bixbyite indium(III) oxide, Ti substituting for In paired with an O self-interstitial, charge 0, spin 1/2, on the In site with 6 O at a mean 2.19 Å, about C1 symmetry, nucleus: In with 6 O at 2.12 to 2.27 Å, 2.64 Å from the atom with the most spin
functional: PBEsol on HSE06 geometries
remark: this charge is never the stable one; the isotropic part lacks core polarization
isotropic ¹¹⁵In hyperfine coupling a: -41.8 MHz
axial ¹¹⁵In hyperfine coupling b (A∥ = a + 2b): 2.13 MHz